r²SCAN with HSE06 band edges gives the point defect $\mathrm{F_{O}}$ in IrO$_9$V$_3$ (C2/c) (8f site at (0.1, 0.39, 0.91), most favorable growth conditions for the defect) (remark: further charges may be stable) a formation energy (charge +1, Fermi level at VBM) of 0.26 eV and a formation energy (charge 0, Fermi level at VBM) of 1.00 eV.
r²SCAN gives the (110) surface of Nb$_3$P (I$\bar{4}$) (terminated by Nb over Nb, Nb and P) a surface formation energy of 2.1 J m-2.
r²SCAN+rVV10 with HSE06 band edges gives the point defect $\mathrm{O_{Br}}$ in AsBa$_2$BrSe$_3$ (Pnma) (remark: further charges may be stable) a spectral width of the emission at T = 300 K (e⁻ capture, initial q = 0) of 0.46 eV.
r²SCAN+rVV10 with HSE06 band edges predicts that Hf vacancy in HfI4 (C2/c) (in the growth that favours it most) has a formation energy (charge +2, Fermi level at VBM) of 5.41 eV, a formation energy (charge +1, Fermi level at VBM) of 5.58 eV, a formation energy (charge 0, Fermi level at VBM) of 5.29 eV, a formation energy (charge -1, Fermi level at VBM) of 6.49 eV, a formation energy (charge -2, Fermi level at VBM) of 8.17 eV and a formation energy (charge -3, Fermi level at VBM) of 11.07 eV.
HSE gives the (11$\bar{1}$) surface of AuBaSbTe$_3$ (P2$_1$/m) (terminated by 2 Te over Au, from the bulk band edges) an EA of 4.1 eV.
HSE gives the $\mathrm{N_{O}}$–$\mathrm{F_{i}}$ complex in monoclinic HfO$_2$ (remark: N_O–F_i(+2) can rearrange into a lower defect; the host may rearrange around N_O–F_i(+2); N_O–F_i can rearrange into a lower defect; the host may rearrange around F_i(0); F_i can rearrange into a lower defect) a binding energy (isolated defects minus complex) for $\mathrm{N_{O}}$ (q = +2) + $\mathrm{F_{i}}$ (q = 0) -> ($\mathrm{N_{O}}$–$\mathrm{F_{i}}$) (q = +2) of 2.09 eV.
r²SCAN with HSE06 band edges predicts that the point defect $\mathrm{N_{O}}$ in BaO$_7$Te$_2$Zn (Ama2) (crystallographic site 4b, atomic coordinates (0.25, 0.48, 0.97)) has a number of unpaired electrons in the +2 charge state of 1, a number of unpaired electrons in the +1 charge state of 0.00, a number of unpaired electrons in the 0 charge state of 1 and a number of unpaired electrons in the -1 charge state of 0.00.
HSE gives the $\mathrm{Cd_{In}}$–$\mathrm{Si_{In}}$ complex in InP a binding energy (isolated defects minus complex) for p-type limit, E$_F$ = E$_v$ of 0.33 eV, a binding energy (isolated defects minus complex) for E$_F$ = E$_v$ + E$_g$/2 of 0.33 eV, a binding energy (isolated defects minus complex) for n-type limit, E$_F$ = E$_c$ of 0.33 eV and a binding energy (isolated defects minus complex) for neutral defects of 1.68 eV.
r²SCAN gives electron self-trapping in B$_{10}$O$_{21}$Pb$_6$ (P$\bar{1}$) a stabilisation energy of the self-trapped state of 0.71 eV, a trap level below the conduction band edge of 1.98 eV and an energy cost of the lattice distortion of 1.27 eV.
r²SCAN+rVV10 with HSE06 band edges predicts that the point defect $\mathrm{V_{Y}}$ in Rb$_2$ScTe$_4$Y (P2/m) (in the growth environment that most promotes this defect) (remark: further charges may be stable) has a defect formation energy with E$_F$ halfway between the VBM and CBM of 1.87 eV.
PBE0 gives the $\mathrm{In_{Ga}}$–$\mathrm{Sn_{Ga}}$ complex in beta-Ga$_2$O$_3$ (C2/m) a binding energy (isolated defects minus complex) for $\mathrm{In_{Ga}}$ (q = 0) + $\mathrm{Sn_{Ga}}$ (q = +1) -> ($\mathrm{In_{Ga}}$–$\mathrm{Sn_{Ga}}$) (q = +1) of -0.01 eV.
HSE predicts that the (011) surface of MgNb$_2$O$_4$ (Pbcm) (terminated by half a plane of Nb over 2 O, MgNb, 2 O and Nb, from the bulk band edges) has an E$_{vac}$ − E$_{VBM}$ of 4.0 eV.
r²SCAN predicts that a statistically disordered mixed crystal of Mn$_x$Co$_{1-x}$B (x = 0.75) (Pnma) has a ΔE$_{mix}$ of 34.2 meV atom⁻¹, an interaction parameter Ω of 0.364 eV per shared site, a net spin magnetization of 0.86 μB per atom, a calculated density of 6.78 g cm⁻³ and an excess volume relative to Vegard's law of 0.5 %.
r²SCAN gives the neutral point defect $\mathrm{V_{Zr}}$ in OZr$_3$ (R32) (Wyckoff position 9d at (0.34, 0, 0), in the Zr-rich limit) a ΔE$_f$ of 2.9 eV.
HSE gives the $\mathrm{C_{N}}$–$\mathrm{Ge_{Si}}$ complex in β-N$_4$Si$_3$ (remark: some electrons of C_N–Ge_Si(-3) may be the host's own) a binding energy (isolated defects minus complex) for n-type limit, E$_F$ = E$_c$ of -1.01 eV.
r²SCAN+rVV10 with HSE06 band edges gives the point defect $\mathrm{As_{Se}}$ in Ge$_4$Se$_9$ (Pca2$_1$) (4a position with (x, y, z) = (0.15, 0.3, 0.09)) a trap level E$_t$ − E$_v$ (+/0) of 0.65 eV, a donor ionization energy (+/0) of 1.62 eV, an acceptor ionization energy (0/−) of 1.36 eV and a trap depth E$_c$ − E$_t$ (0/−) of 0.91 eV.
CCSD(T) embedded in RPA+ predicts that interstitial He ($\mathrm{He_{i}}$) diffusion in OZn (net charge 0) (remark: this method missed its lab check) has an E$_m$ along [0 0 1] of 0.98 eV.
r²SCAN predicts that the neutral point defect $\mathrm{V_{Al}}$ in delta-Al$_3$Ni$_2$ (P$\bar{3}$m1) (Wyckoff 1a, (x, y, z) = (0, 0, 0), Al-rich chemical potentials) has an unrelaxed formation energy E$_f$ of 3.35 eV and a total moment difference (final − initial) of 0.0 μ_B.
r²SCAN predicts that a statistically disordered mixed crystal of CuAl$_x$In$_{1-x}$S$_2$ (x = 0.625) (I$\bar{4}$2d) has a formation enthalpy of -0.8 eV per atom.
r²SCAN with HSE06 band edges gives the point defect $\mathrm{V_{S}}$ in KNaS (Pnma) (remark: further charges may be stable) a zero-phonon line energy E$_{ZPL}$ for capture of an electron by the defect with charge +2 of 2.24 eV, a Franck–Condon shift for electron capture at charge +2 of 0.69 eV, a mean phonon energy E$_{ph}$ for capture of an electron by the +2 charge state of 23 meV, a lower bound on the HR factor for electron capture at charge +2 of 30.4, a classical energy barrier to non-radiative electron capture by the defect in charge state +2 of 0.87 eV and a vertical emission energy for radiative electron capture by the +2 state of 1.55 eV.
r²SCAN with HSE06 band edges predicts that the point defect $\mathrm{F_{O}}$ in O$_4$SrW (P4/nbm) (remark: further charges may be stable) has an E$_{ZPL}$ (hole capture, initial charge 0) of 4.17 eV, a lattice relaxation energy for hole capture by the 0 charge state of 0.69 eV, an average phonon energy for hole capture in charge state 0 of 87 meV, a lower bound on the HR factor for hole capture at charge 0 of 7.9, a classical barrier height E$_b$ for nonradiative h⁺ capture at q = 0 of 4.43 eV and a luminescence band maximum for radiative capture of a hole by the defect with charge 0 of 3.48 eV.
HSE gives the $\mathrm{Ca_{Zr}}$–$\mathrm{Hf_{Zr}}$ complex in monoclinic O$_2$Zr (P2$_1$/c) (remark: the host may rearrange around Ca_Zr–Hf_Zr(0)) a trap level E$_t$ − E$_v$ (0/2−) of 1.24 eV and a trap depth E$_c$ − E$_t$ (0/2−) of 3.96 eV.
r²SCAN gives the $\mathrm{B_{Si}}$–$\mathrm{V_{C}}$ complex in β-CSi a binding energy (isolated defects minus complex) for $\mathrm{B_{Si}}$ (q = -1) + $\mathrm{V_{C}}$ (q = +2) -> ($\mathrm{B_{Si}}$–$\mathrm{V_{C}}$) (q = +1) of 2.31 eV.
r²SCAN with HSE06 band edges predicts that the point defect $\mathrm{Sr_{Li}}$ in Br$_3$CLiN$_2$Sr$_2$ (Fd$\bar{3}$m) (remark: further charges may be stable) has a trap level E$_t$ − E$_v$ (+/0) of 4.48 eV and a donor ionization energy (+/0) of 0.75 eV.